First-principles data

We ran r²SCAN on a Zn atom (neighbours O at 1.92, 1.99, 2.00 and 2.01 Å; nearest metal Zn at 2.91 Å) in amorphous In-Ga-Zn oxide (In:Ga:Zn = 2:2:1) (defect-free, quenched sample 7) (remark: not checked against measurements; a learned potential made the glass) and found that its Zn 1s BE shift (initial state only) vs. mean Zn BE of the defect-free film is -0.45 eV.

We ran r2SCAN-D4//PBE0-D3(BJ) on the gas-phase reaction ZrCl3(O2CH) → ZrHCl3 + CO2 (remark: not checked against measurements) and found that its ΔH_rxn at 298 K is 177.8 kJ mol⁻¹.

When the gas-phase reaction Si(CH3)3(OCH3) + SiH3NHSiH3 → Si(CH3)3(N(SiH3)2) + CH3OH (second reactant: a molecular model of an imide bridge; surface modeled: silicon nitride) is calculated with ωB97M-V//ωB97X-D3(BJ), the Eckart κ(T) for the highest transition state at T = 100 °C is 1.5, the Eckart κ(T) for the highest transition state at T = 200 °C is 1.3, the Eckart κ(T) for the highest transition state at T = 300 °C is 1.2 and the Eckart κ(T) for the highest transition state at T = 400 °C is 1.1.

When the Σ33 [1-10] symmetrical tilt boundary with a (225) boundary plane in f.c.c. silver is calculated with r²SCAN (remark: not checked against measurements; a lower structure may exist; the work of separation may be too high; may not be converged; may depend on the cell's size), the work of separation of the interface is 1.77 J m⁻².

When interstitial As in ferroelectric LiNbO3 in R3c is calculated with r2SCAN with HSE06 band edges (remark: a lower state may be missing; an unsure finite-size correction; the host's gap is unsure; the guest may have taken a host atom's site), the transition level (5+/3+) above E_v is 3.08 eV and the transition level (5+/3+) below E_c is 1.95 eV.

We ran HISS on a Se-for-N substitution in β-Si3N4 (nitrogen site having 3 silicon neighbours, mean distance 1.73 Å, excess of spin-up over spin-down worth 1 μB at charge +2 and 0 μB at charge +1, charge +1 relaxed to a metastable form) (remark: such values missed their lab check) and found that its relaxation energy in charge state +2, from the equilibrium geometry of charge state +1 is 0.79 eV, its HR factor, q = +2, starting at the q = +1 geometry is 12, its effective mode energy in charge state +2, one-dimensional +2/+1 configuration coordinate is 57 meV, its relaxation energy in charge state +1, from the equilibrium geometry of charge state +2 is 0.90 eV, its HR factor, q = +1, starting at the q = +2 geometry is 13 and its effective mode energy in charge state +1, one-dimensional +2/+1 configuration coordinate is 62 meV.

When the reaction Ru(PhEt)(Et-chd) → Ru(PhEt)* + Et-chd* (Ru(PhEt)(Et-chd) = (1-ethyl-1,4-cyclohexadiene)(ethylbenzene)ruthenium) at a full inhibitor layer of acetic acid (bound by AcOH → C2H3O2* + ½ H2; 7.6 per nm²) on bare Ru(0001) surface (10 Pa gas pressure, 1.57 nm² cell) is calculated with transition-state theory on r2SCAN+rVV10 (remark: not checked against measurements; a structure isn't fully relaxed; a surface atom is drawn up, over an unknown barrier; from a constrained structure, not a true saddle; its electronic state is in doubt; the final products' energy is unknown; with estimated vibrations), the log10 of the net rate per site in s⁻¹ at 150 °C, for this reaction in the absence of competing ones is -70.8, the log10 of the net rate per site in s⁻¹ at 250 °C, for this reaction in the absence of competing ones is -57.3 and the log10 of the net rate per site in s⁻¹ at 350 °C, for this reaction in the absence of competing ones is -48.1.

We ran DFT-LDA on an R-type InSe bilayer shifted halfway from AbbA BccB to AbbA CaaC stacking (bottom-up stacking notation, uppercase anions, clamped-ion calculation with symmetric dual-gate doping and 300 K carriers) (remark: not checked against measurements) and found that its electronic free energy relative to AbbA BccB stacking with 3×10¹³ holes per cm² is 21.50 meV per unit cell, its electronic free energy relative to AbbA BccB stacking with 1×10¹³ holes per cm² is 21.40 meV per unit cell, its electronic free energy relative to AbbA BccB stacking with 0.3×10¹³ holes per cm² is 21.26 meV per unit cell, its electronic free energy relative to AbbA BccB stacking with no carriers is 21.19 meV per unit cell, its electronic free energy relative to AbbA BccB stacking with 0.3×10¹³ electrons per cm² is 21.20 meV per unit cell and its electronic free energy relative to AbbA BccB stacking with 1×10¹³ electrons per cm² is 21.16 meV per unit cell.